DFT results

Crystal  Symmetry  Case  Method  Remark  Surface formation energy [J m-2]
Sr2HgGe(110) surface  Fm-3m  5.5 Å film  r2SCAN+SOC  -  0.60
ScIr2Ga4(0001) surface  R-3m  20.7 Å film  DFT (r2SCAN)  -  1.47
RuAl8(100) surface  I4/mmm  12.6 Å film  DFT-PBEsol  -  1.16
HfTi3Cu2(110) surface  P4mm  8.4 Å film  DFT-PBEsol  -  2.16
SrH4N2(001) surface  I41/amd  5.5 Å film  DFT-PBEsol  -  0.38
Fr2NaAlCl6(110) surface  Fm-3m  7.3 Å film  hybrid DFT (HSE06)  -  0.20
MgTiN2(10-10) surface  R-3m  5.2 Å film  DFT (LDA)  doubtful: it includes the strain energy of another functional's geometry  3.11
Cs2NaVO4(010) surface  P21/m  12.3 Å film  DFT-PBEsol  -  0.32